Calculations on Sc substituting for Mo (site 2 of 2) in WMo3Se8 (P-6m2) (1 in 9) with PBE+D3(BJ) yield a lattice constant a of 3.311 Å, a lattice constant c of 25.22 Å, a mean distance from the doped site to its 6 nearest neighbours of 2.618 Å and a change in volume per atom of 1.208 %.
Calculations on I substituting for Se (3-fold site) in Bi2Sb2Se3Te3 (P-1) (1 in 9) with DFT (LDA) (remark: doubtful: it includes the strain energy of another functional's geometry) yield a substitution energy of -0.15 eV.
Calculations on HgCdSSe (P3m1, No. 156) with DFT (PBE) (remark: without LO-TO splitting) yield a top optical phonon of 240 cm⁻¹.
With HSE03, we obtain for Li(Co) in a sheet of CoCl₂ (with 14.3% lithium) (remark: doubtful) a computed widest gap near the Fermi level of 3.183 eV.
Calculations on Ta substituting for Zr (next to 3 N) in Zr4Al2CN (P-3m1) (1 in 16) with DFT (PBEsol) yield a lattice constant a of 3.248 Å, a lattice constant c of 14.32 Å, a mean distance from the doped site to its 3 nearest neighbours of 2.175 Å and a change in volume per atom of -1.198 %.
With revTPSS, we obtain for Si(Ge) (next to 3 Ag and 6 Sc) in AgScGe (P6̄2m, No. 189) (1-in-9 replacement) a density of states within about 0.4 eV of the Fermi level of 0.236 states/eV per atom.
With RPBE, we obtain for the (112̄0) facet of TiMoC₂ (P6̄m2, No. 187) (3.6 Å slab) (remark: doubtful: it includes the strain energy of another functional's geometry) a surface energy of 1.92 J/m².
Calculations on the (11-20) surface of SrCeO3 (P3m1) (3.8 Å film) with DFT (PBEsol) yield a mean distance to the nearest neighbour of 2.146 Å, a distance between the film's outermost nuclei of 2.270 Å and a shortest distance between two atoms of 2.075 Å.
With DFT (PBE), we obtain for MnCoSrBaO₅ (Pmmm, No. 47) a density of 5.848 g/cm³, a mean distance to the nearest neighbour of 2.097 Å, a lattice constant a of 3.880 Å, a lattice constant b of 5.499 Å, a lattice constant c of 5.574 Å and a mean distance from Sr to its 10 nearest neighbours of 2.729 Å.
With DFT (PBEsol), we obtain for AlSc₄N₅ (I4/m, No. 87) an elastic constant C33 of 417.0 GPa, an elastic constant C44 of 175.8 GPa, a Poisson's ratio (Hill average) of 0.204, a longitudinal speed of sound in a polycrystal of 10.08 km/s, a transverse speed of sound in a polycrystal of 6.141 km/s and an elastic Debye temperature of 918.1 K.
Experiment gives GeS (Pnma) a band gap of 1.77 eV (B16). Calculations on alpha-GeS with HSE06@PBE yield a computed band gap of 1.61 eV.
With DFT (PBE), we obtain for the (11-20) surface of CdHgZnS3 (P3m1) (8.2 Å film) a mean distance to the nearest neighbour of 2.411 Å, a distance between the film's outermost nuclei of 6.742 Å and a shortest distance between two atoms of 2.295 Å.